hexagonal Ge3In3Na2 (#185) was studied in r2SCAN, where its current spin polarization P (majority minus minority) equals 0.00 %, its ħω_p (minimum over directions) equals 2.75 eV, its plasma frequency maximized over polarization directions equals 3.27 eV, its resistivity scaling figure of merit ρ0 × λ equals 32.2 10⁻¹⁶ Ω m², its resistivity × electron MFP, best axis equals 26.9 10⁻¹⁶ Ω m² and its resistivity × electron MFP, worst axis equals 35.7 10⁻¹⁶ Ω m².
Within r2SCAN, rhombohedral Al2Ga6Mg2Ni9 (#166) is found to have a formation energy from the elements of -0.4 eV/atom.
Within r2SCAN, orthorhombic AlH4Li (#65) is found to have a ρ of 1.22 g cm⁻³, a decomposition energy ΔEd (compound minus competing phases) of 9 meV per atom and an atomisation energy per atom of 2.64 eV/atom. Measurements on AlH4Li (P21/c) find a cohesive energy of 1472.7 kJ/mol (298 K). Measurements on AlH4Li (phase not stated) find a density of 0.917 g/cm³ (298 K, monoclinic).
hexagonal Ni6Sb5Sm3 (#174) was studied in r2SCAN+rVV10, where its volume per atom equals 20 Å3/atom.
rhombohedral Mg10N (#166) was studied in r2SCAN, where its ρph(300 K) along the most conductive axis equals 7.40 micro-ohm cm, its resistivity anisotropy ρ_max/ρ_min equals 3.16, its r2SCAN electron-phonon resistivity at 77 K in the Ziman approximation equals 1.18 micro-ohm cm, its r2SCAN phonon-limited TCR at room temperature equals 0.382 % per K, its electron transport lifetime τtr at room temperature (Drude model, r2SCAN) equals 20.5 fs and its r2SCAN plasma frequency equals 4.99 eV.
monoclinic AlInRb2Sn4 (#4) was studied in HSE06, where its computed electronic band gap equals 0.7 eV.
monoclinic MoO6W (#7) was studied in r2SCAN, where its elastic shear modulus equals 41 GPa and its Young's modulus E equals 93 GPa.
Within r2SCAN+rVV10, the hexagonal CdIn(10-12) surface (#194) is found to have a specific surface energy of 0.6 J m-2.
orthorhombic CaSc2Se3 (#71) was studied in PBEsol, where its magnetic moment equals 0.0 μB/atom.
Within r2SCAN, cubic BCa2Pt6 (#225) is found to have a magnetic moment of 0.0 μB/atom.
Within Boltzmann transport in two models of scattering (r2SCAN's bands fitted to HSE06's, with spin-orbit coupling), hexagonal SiW (#187) is found to have a two-signed Seebeck coefficient S (T = 600 K) of 0.0 uV/K.
Within r2SCAN, monoclinic O6W2Zn (#14) is found to have a magnetic moment of 0.0 μB/atom.
tetragonal Bi3O4Sr2TeY4 (#123) was studied in r2SCAN, where its elastic shear modulus equals 29 GPa and its Young's modulus E equals 76 GPa.
spinel Cr2MnO4 (temperature: 300, grain: 20) was studied in HSE06, where its relative weight of the four-phonon channel in the scattering of phonons that carry heat, from HSE06-based Boltzmann transport at room temperature equals 3.5 % and its MFP below which phonons contribute 50% of κ_lat at room temperature (HSE06, BTE) equals 156.3 nm.
rhombohedral As4LiY3Zn (#160) was studied in r2SCAN+rVV10, where its magnetic moment equals 0.0 μB/atom.
C15 Os2U was studied in r2SCAN, where its largest atom-resolved magnetic moment equals 1.90 Bohr magnetons, its saturation magnetisation μ_0M_s equals 0.44 T, its absolute DOS spin polarization at EF equals 54 % and its energy gain of the FM state over the most stable alternative spin configuration equals 36 meV per magnetic atom.
Within HSE06+D3, orthorhombic polyethylene (CH2) is found to have a computed electronic band gap of 7.9 eV.
Within r2SCAN, the orthorhombic B2Ir2La(011) surface (#70) is found to have a work function Φ of 2.6 eV.
Within PBEsol, Nb2ON2F (Cmmm) (wavelength: 633, thickness: 10) is found to have an a* (CIE 1976 L*a*b*) of 0.00, a CIE b* of -11, a C* of 11, a solar absorption efficiency of a flat surface of 56 %, a visible light transmittance of a film 10 nm thick of 71 % and a hyperbolic bandwidth of 0.31 eV.
Within HSE06+D3, SmSbOSe2 (Pnma) is found to have a ρ of 6.72 g cm⁻³ and a decomposition energy ΔEd (compound minus competing phases) of 11 meV per atom.
Within r2SCAN+rVV10, GaAlSb2 (I-42d) is found to have a formation energy from the elements of -0.2 eV/atom.
the trigonal Ca3InRh5(0001) surface (#164) was studied in r2SCAN, where its specific surface energy equals 1.2 J m-2.
tetragonal Ba2Bi2O7Rb (#139) was studied in r2SCAN, where its magnetic moment equals 0.0 μB/atom.
the tetragonal Al3CdSb4(103) surface (#121) was studied in r2SCAN, where its work function Φ equals 5.1 eV.